{"compound": "rhombohedral PtAu8Ag6", "space_group": "R-3", "system": "neutral Ag-on-Au antisite defect (Ag_{Au}) (next to 6 Ag and 7 Au), supercell of 30 atoms", "method": "PBEsol", "D(E) averaged from about 0.4 eV below to about 0.4 eV above EF [states/eV per atom]": 0.280}
{"compound": "(110) Heusler ScPd2Al surface", "space_group": "Fm-3m", "system": "6.7 Å thick film", "method": "PBEsol", "specific surface energy [J/m2]": 1.43}
{"compound": "monoclinic Rb4CaCdSn2", "space_group": "C2/m", "method": "optB88-vdW", "average volume per atom [Å^3/atom]": 43.4}
{"compound": "cubic Nb12BiSb3", "space_group": "Fm-3", "method": "PET-MAD-S 1.6 (machine-learned potential)", "bulk modulus [GPa]": 150}